## tetragonal Pd5TlAs(112) [P4/mmm, no. 123]
RPA, on RPBE's structures results
E_ads^RPA(OH): 0.39 eV

## rhombohedral HfTaC2 [R-3m, no. 166]
DFT (r2SCAN) results
E_surf for the lowest-energy termination of the most easily formed face: 1.79 J m⁻²
work function of the most stable termination of the lowest-energy surface: 3.40 eV